cyclo[CH(SiI3)CHCHCHCH] adsorbate on Si-terminated ZrSi2(021), Miller indices for c < a < b; rev-vdW-DF2; nearest surface Si distance from adsorbate C: 2.00 Å; longest I–Si bond in the adsorbed species: 2.47 Å; silicon–carbon bond length in the adsorbate: 1.91 Å; r_max(C–C), adsorbate-internal bonds: 1.56 Å
adsorbed CHCHNH2 on Ni–Si-terminated NiSi(010) (lattice constants ordered b < a < c); rev-vdW-DF2; nearest surface Si distance from adsorbate C: 1.87 Å; nearest surface Ni distance from adsorbate C: 2.07 Å; nearest surface Si distance from adsorbate N: 2.00 Å; longest C–H bond in the adsorbed species: 1.11 Å; C–C bond length in the adsorbate: 1.50 Å; carbon–nitrogen bond length in the adsorbate: 1.56 Å
CH3 on Ni-terminated δ-Ni2Si(100) (b < a < c setting) with 5.7 CO nm⁻² preadsorbed, 1.05 nm² cell; rev-vdW-DF2; nearest surface Si distance from adsorbate C: 1.95 Å; nearest surface Ni distance from adsorbate C: 2.27 Å; longest C–H bond in the adsorbed species: 1.13 Å